Within HSE06 on r2SCAN+rVV10 geometries, La(Zr) substitutional point defect at the 180° domain wall with (010) wall plane in FE orthorhombic Pca2_1 ZrO₂ (same tetragonal distortion in both domains, no polar-layer offset, q = -1, defect at nonpolar parent coordinates (0, 0, 0), 54 Å² of DW per defect, DW motion without O leaving its cation tetrahedron) (remark: not checked against measurements) is found to have an energy barrier for moving the defect-free domain wall over the same wall area of 0.041 eV.
Within LDA on r2SCAN+rVV10 geometries, Al_Hf–V_O complex at the 180° (010) domain wall in orthorhombic Pca2_1 HfO₂ (for a complex in the +1 charge state at (0, 0, 0) and (0.25, -0.25, 0.25) of the nonpolar parent cell, one per 53 Å² of wall, 3-fold oxygen site, tetragonal distortion inverted, polar layers in registry, Pbca-like wall advancing as O moves through the cation plane) (remark: not checked against measurements) is found to have an energy barrier for moving the defect-free domain wall over the same wall area of 0.840 eV.
substitutional Zr on the Al site at the 180° domain wall lying in the (112̄0) plane of wurtzite AlN (armchair inversion domain wall, charge state q = +1, areal defect density 1/(107 Å²), flat-wall motion) was studied in HSE06 on r2SCAN+rVV10 geometries (remark: not checked against measurements), where its energy barrier for moving the defect-free domain wall over the same wall area equals 2.017 eV.
V_O at the 180° (100) domain wall in orthorhombic Pca2_1 HfO₂ (no sign change of the tetragonal X2⁻ mode, polar layers in register, net charge 0, defect at fractional position (0.25, 0.75, 0.25) of the nonpolar parent, O site with CN = 3, wall area 51 Å² per defect, wall migration by the shift-inside path (O stays in its cation tetrahedron)) was studied in r2SCAN+rVV10 (remark: not checked against measurements; depends on the cell's width), where its energy barrier for moving the defect-free domain wall over the same wall area equals 0.308 eV.
Within HSE06 on r2SCAN+rVV10 geometries, Sr(Hf) substitutional point defect at the 180° domain wall with (100) wall plane in FE orthorhombic Pca2_1 Hf₀.₅Zr₀.₅O₂ (with the tetragonal pattern reversed and the polar layers in register, cations ordered in planes that alternate along c, charge -2, defect at (0, 0, 0) of the non-polar parent's cell, one defect per 51 Å² of wall, wall moving with oxygen crossing the cation plane) (remark: not checked against measurements) is found to have an energy barrier for moving the defect-free domain wall over the same wall area of 0.106 eV.
tetragonal PbTiO₃, 180° DW, (100) wall plane, V_O at the wall (coherently strained on SrTiO₃, defect in the +2 charge state at (0.5, 0.5, 0) of the non-polar reference cell, areal defect density on the wall 1/145 Å⁻², flat-wall migration) was studied in r2SCAN+rVV10 (remark: not checked against measurements), where its energy barrier for moving the defect-free domain wall over the same wall area equals 0.753 eV.
Within r2SCAN on r2SCAN+rVV10 geometries, La(Hf) substitutional point defect at the 180° domain wall with (010) wall plane in FE orthorhombic Pca2_1 HfO₂ (same tetragonal distortion in both domains, no polar-layer offset, q = -1, defect at nonpolar parent coordinates (0, 0, 0), 53 Å² of DW per defect, DW motion without O leaving its cation tetrahedron) (remark: not checked against measurements) is found to have an energy barrier for moving the defect-free domain wall over the same wall area of 0.282 eV.
Within r2SCAN on r2SCAN+rVV10 geometries, an aluminum vacancy point defect sitting on the 180° wall between polar domains, wall plane (112̄0), in AlN with the wurtzite (B4) structure (armchair inversion domain wall, charge state q = -3, areal defect density 1/(107 Å²), flat-wall motion) (remark: not checked against measurements) is found to have an energy barrier for moving the defect-free domain wall over the same wall area of 2.048 eV.
Within PBEsol on r2SCAN+rVV10 geometries, substitutional Mg on the Al site at the 180° domain wall lying in the (101̄0) plane of wurtzite AlN (zigzag inversion domain boundary IDB*, +4% biaxial strain in the basal plane, charge state -1, one defect per 94 Å² of wall area, wall kept planar as it moves) (remark: not checked against measurements) is found to have an energy barrier for moving the defect-free domain wall over the same wall area of 1.765 eV.
Within PBEsol on r2SCAN+rVV10 geometries, F(O) substitutional point defect at the 180° domain wall with (010) wall plane in FE orthorhombic Pca2_1 Hf₀.₅Zr₀.₅O₂ (for a defect in the +1 charge state on the 3-fold oxygen site at (0.25, 0.75, 0.25) of the nonpolar parent cell, one per 53 Å² of wall, cation layers alternating along c, tetragonal distortion unreversed, polar layers in registry, wall advancing without O leaving its cation tetrahedron) (remark: not checked against measurements) is found to have an energy barrier for moving the defect-free domain wall over the same wall area of 0.127 eV.
Within HSE06 on r2SCAN+rVV10 geometries, an interstitial O at the 180° domain wall on (010) in polar orthorhombic (Pca21) Hf0.5Zr0.5O2 (for a defect in the -2 charge state at (0, 0, 0.5) of the nonpolar parent cell, one per 53 Å² of wall, cation layers alternating along c, tetragonal distortion inverted, polar layers in registry, Pbca-like wall advancing as O moves through the cation plane) (remark: not checked against measurements) is found to have an energy barrier for moving the defect-free domain wall over the same wall area of 0.849 eV.
Within LDA on r2SCAN+rVV10 geometries, wurtzite AlN with Sc on an Al site and O on an N site, paired, at the 180° domain wall on (112̄0) (armchair inversion DW, two-site defect carrying charge +1 at (0.333, 0.667, 0) and (0.333, 0.667, -0.5) in the high-symmetry nonpolar cell, 1 per 107 Å² of DW, motion in the flat-wall approximation) (remark: not checked against measurements) is found to have an energy barrier for moving the defect-free domain wall over the same wall area of 1.946 eV.